Relaxed structures from a DFT study of the reaction O-H* + Hf(NEtMe)4 → O-Hf(NEtMe)3* + HNEtMe (first ligand exchange) on amorphous Ta2O5 with 4.7 OH per nm²

They can include metastable forms, forms that only their symmetry keeps from distorting, and reference structures, such as a clean host or a free molecule. Many lattices were held, and may come from another functional. Learned potentials proposed many of the starting structures, and made any amorphous part.

A slab (9 C, 35 H, 1 Hf, 3 N, 66 O and 24 Ta atoms), relaxed in r2SCAN+rVV10 with the first 49 atoms held:
138
Lattice="11.1278 0 0 -0.443 11.4116 0 0 0 30" pbc="T T F"
H 3.724 9.519 6
H 2.882 7.387 6.176
O 2.842 9.295 6.318
O 2.924 6.495 6.567
H 0.595 9.244 6.573
H 1.854 0.684 7.546
O 0.745 9.534 7.479
H 6.773 5.905 7.679
O 9.882 7.999 7.74
O 7.698 6.181 7.752
O 4.599 10.292 7.785
O 2.536 0.328 8.125
O 4.84 5.154 8.054
Ta 2.679 9.712 8.248
Ta 3.183 6.081 8.387
O 7.596 0.341 8.471
O 9.711 10.951 8.577
H 5.228 4.592 8.747
O 1.61 5.16 8.701
O 10.525 2.332 8.774
O 10.202 5.142 8.752
Ta 9.133 6.652 8.841
O 3.209 7.957 8.753
Ta 5.841 0.005 9.033
O 1.934 2.64 8.963
Ta 10.502 9.309 9.037
O 4.866 1.625 9.154
Ta 9.224 1.087 9.33
Ta 0.372 3.85 9.551
O 7.918 2.576 9.663
O 1.227 9.526 9.707
Ta 3.028 1.444 9.814
O 8.508 8.423 9.819
O 3.427 10.754 9.916
O -0.254 7.551 10.128
O 3.652 5.792 10.381
O 8.093 5.994 10.474
O 5.946 4.169 10.618
O 5.814 10.594 10.649
Ta 7.89 4.029 10.814
O 9.86 3.814 10.904
O 9.649 0.663 11.041
O 5.704 8.032 10.97
O 10.435 9.963 11.014
O 1.763 1.004 11.234
O 3.557 2.826 11.165
O 1.224 3.877 11.188
Ta 7.494 7.897 11.373
O 2.809 8.551 11.393
Ta 4.331 4.617 11.558
Ta 0.796 8.43 11.559
Ta 4.369 9.526 11.57
Ta -0.239 11.409 12.236
O 1.258 6.775 12.441
O -0.038 2.035 12.536
O 7.723 9.395 12.468
O 3.771 11.157 12.519
O 8.002 3.519 12.595
Ta 1.954 2.712 12.71
O 10.23 8.078 12.732
O 0.987 9.996 12.722
O 5.371 5.56 12.859
Ta 10.044 3.582 12.987
O 2.932 4.581 12.974
O 9.986 5.424 12.962
O 7.712 6.809 12.987
O 4.886 8.986 13.33
O 3.574 2.233 13.646
O 9.637 11.134 13.688
O 1.583 0.873 13.788
O 0.799 3.916 13.853
Ta 1.76 5.834 14.041
Ta 3.423 0.334 14.078
Ta 9.649 6.974 14.083
Ta 8.158 10.125 14.2
Ta 6.506 5.935 14.317
O 3.082 7.148 14.301
O 6.535 11.06 14.291
O 9.402 3.099 14.731
O 0.145 6.621 14.933
O 2.84 9.973 14.915
O 8.662 8.452 14.951
Ta 4.111 8.577 15.045
O 8.321 5.597 15.122
O 6.208 4.257 15.199
O 5.72 7.254 15.273
O 4.679 0.703 15.526
Ta 7.908 3.604 15.783
O 2.343 5.306 15.877
O 7.246 1.89 16.035
Ta 6.368 0.125 16.151
O 7.924 10.7 16.202
H 1.828 4.662 16.373
O 5.148 9.636 16.431
H 3.012 6.861 16.708
O 3.465 7.731 16.801
H 7.386 8.213 16.923
H 8.32 10.247 16.955
H 4.782 5.607 17.356
H 2.825 10.707 17.397
H 9.708 8.637 17.519
O 8.353 4.029 17.574
H 8.019 6.763 17.679
C 7.732 7.811 17.877
O 6.34 0.287 18.028
H 4.599 4.056 18.14
H 8.148 3.438 18.306
C 4.771 5.118 18.335
C 8.979 8.571 18.334
C 2.299 10.524 18.339
H 1.393 11.135 18.33
Hf 4.741 8.426 18.352
H 1.982 9.474 18.357
H 5.376 11.062 18.627
H 8.72 9.582 18.682
H 5.759 5.232 18.786
H 2.69 5.439 18.797
N 6.633 7.854 18.83
C 3.677 5.657 19.249
H 9.477 8.075 19.171
H 3.852 0.531 19.527
C 3.168 10.866 19.535
N 3.771 7.078 19.56
N 4.407 10.09 19.552
H 7.475 6.26 19.939
C 6.992 7.24 20.098
H 3.698 5.085 20.193
H 1.758 7.19 20.23
H 2.609 10.685 20.468
C 2.785 7.417 20.566
H 6.101 7.087 20.71
H 7.699 7.856 20.674
H 2.826 8.479 20.816
H 6.085 9.759 20.781
C 5.13 10.288 20.805
H 5.336 11.355 20.976
H 2.947 6.846 21.495
H 4.55 9.92 21.664

A slab (9 C, 35 H, 1 Hf, 3 N, 66 O and 24 Ta atoms), relaxed in r2SCAN+rVV10 with the first 49 atoms held:
138
Lattice="11.1278 0 0 -0.443 11.4116 0 0 0 30" pbc="T T F"
H 3.724 9.519 6
H 2.882 7.387 6.176
O 2.842 9.295 6.318
O 2.924 6.495 6.567
H 0.595 9.244 6.573
H 1.854 0.684 7.546
O 0.745 9.534 7.479
H 6.773 5.905 7.679
O 9.882 7.999 7.74
O 7.698 6.181 7.752
O 4.599 10.291 7.785
O 2.536 0.328 8.125
O 4.84 5.154 8.054
Ta 2.679 9.712 8.248
Ta 3.183 6.081 8.387
O 7.596 0.341 8.471
O 9.711 10.951 8.577
H 5.228 4.593 8.747
O 1.61 5.16 8.701
O 10.525 2.332 8.774
O 10.202 5.142 8.752
Ta 9.133 6.652 8.841
O 3.209 7.957 8.753
Ta 5.841 0.005 9.033
O 1.934 2.64 8.963
Ta 10.502 9.309 9.037
O 4.866 1.625 9.154
Ta 9.224 1.087 9.33
Ta 0.371 3.85 9.551
O 7.918 2.576 9.663
O 1.227 9.525 9.707
Ta 3.028 1.444 9.814
O 8.508 8.423 9.819
O 3.427 10.754 9.916
O -0.254 7.551 10.129
O 3.652 5.793 10.381
O 8.093 5.995 10.474
O 5.946 4.169 10.618
O 5.814 10.594 10.649
Ta 7.89 4.029 10.814
O 9.86 3.814 10.904
O 9.649 0.663 11.041
O 5.704 8.032 10.97
O 10.435 9.963 11.014
O 1.763 1.004 11.234
O 3.557 2.826 11.165
O 1.224 3.877 11.188
Ta 7.494 7.897 11.373
O 2.809 8.551 11.393
Ta 0.824 8.461 11.521
Ta 4.337 4.611 11.551
Ta 4.388 9.517 11.633
Ta 0.231 0.001 12.225
O 1.202 6.712 12.3
O 7.721 9.416 12.459
O 3.767 11.23 12.514
O -0.048 2.029 12.561
O 8.013 3.507 12.588
Ta 1.954 2.699 12.713
O 10.249 8.103 12.744
O 1.002 9.992 12.719
O 5.388 5.496 12.901
Ta 10.043 3.598 12.973
O 2.931 4.586 12.951
O 9.964 5.442 12.995
O 7.7 6.836 13.013
O 4.83 9.015 13.342
O 3.544 2.299 13.728
O 9.706 11.109 13.705
O 1.62 0.868 13.751
O 0.8 3.926 13.83
Ta 1.738 5.874 13.885
Ta 3.476 0.363 14.098
Ta 9.665 7.021 14.098
O 3.032 7.19 14.108
Ta 8.19 10.158 14.165
O 6.706 11.308 14.261
Ta 6.486 5.961 14.351
O 9.4 3.181 14.75
O 0.195 6.644 14.912
O 8.633 8.476 14.962
O 2.874 10.072 15.01
O 8.342 5.689 15.162
Ta 3.943 8.498 15.195
O 6.294 4.308 15.305
O 5.601 7.218 15.305
O 4.831 0.782 15.474
O 2.429 5.259 15.78
Ta 8.039 3.771 15.9
H 2.457 4.301 15.897
Ta 6.531 0.333 16.097
O 5.412 9.672 16.117
O 8.001 10.743 16.184
O 7.363 2.037 16.28
H 0.496 3.69 16.287
H 1.429 1.41 16.448
H 6.1 9.073 16.437
H 2.756 2.57 16.66
O 3.136 7.801 16.681
H 10.603 8.78 16.66
H 1.188 9.104 16.907
H 8.436 10.325 16.935
C 1.821 2.198 17.102
C 0.775 3.309 17.276
C 0.268 8.836 17.432
O 8.6 4.265 17.621
H 10.988 2.85 17.687
Hf 2.042 6.281 17.665
H 9.514 7.018 17.833
H 9.242 4.948 17.861
H -0.16 10.913 17.861
O 6.335 0.107 17.983
N 0.436 7.523 18.044
H 2.088 1.743 18.059
N 1.199 4.411 18.131
C -0.089 9.963 18.401
H 5.548 10.756 18.457
C 10.317 7.043 18.602
H 4.831 8.548 18.564
H 10.082 9.793 18.906
H 3.907 4.336 19.017
H 10.447 6.039 19.017
N 3.327 6.337 19.245
H 0.676 10.071 19.175
H 5.252 5.42 19.384
H 9.936 7.671 19.421
C 1.039 4.051 19.535
C 4.189 5.225 19.591
C 4.886 8.26 19.619
H 1.635 3.171 19.821
H -0.013 3.813 19.772
H 5.762 7.62 19.756
H 2.751 8.231 19.877
C 3.592 7.541 20.012
H 1.351 4.876 20.182
H 5.031 9.155 20.236
H 4.106 4.97 20.661
H 3.628 7.296 21.088
